First-principles data

compound & system & functional & remark & result \\
\hline
otherwise H-covered Si(110) & reaction NH3(g) → NH2* + H* (dissociative adsorption) at two bonded surface atoms (bare Si and bare Si), 1.25 nm² cell & transition-state theory on rev-vdW-DF2//r2SCAN+rVV10 & r2SCAN+rVV10 missed its lab check on barriers & log10 of the rate constant of crossing the barrier in s⁻¹ (from the adsorbed state, 1000 °C) 9.7 \\
α-cristobalite SiO2(101) with 4.9 single silanols per nm² & reaction O-H* + SiCl4 → O-SiCl3* + HCl (first ligand exchange), 1.63 nm² cell & transition-state theory on HSE06-D3(BJ)//r2SCAN+rVV10 & r2SCAN+rVV10 missed its lab check on barriers & log10 of the rate constant of crossing the barrier in s⁻¹ (from the adsorbed state, 300 °C) 3.9; log10 of the rate constant of crossing the barrier in s⁻¹ (from the adsorbed state, 400 °C) 5.0 \\
otherwise H-terminated Si(001)-(2×1) & reaction H* + Br* → HBr(g) (recombinative desorption) at the two atoms of one dimer (Si-H and Ge-Br), 2.36 nm² slab cell & transition-state theory on r2SCAN+rVV10 & this method missed its lab check on barriers; the products lie above the transition state; the saddle may be that of another motion & log10 of the rate constant of crossing the barrier in s⁻¹ (400 °C) -4.4; log10 of the rate constant of crossing the barrier in s⁻¹ (600 °C) -0.1; log10 of the rate constant of crossing the barrier in s⁻¹ (800 °C) 2.6; log10 of the rate constant of crossing the barrier in s⁻¹ (1000 °C) 4.5 \\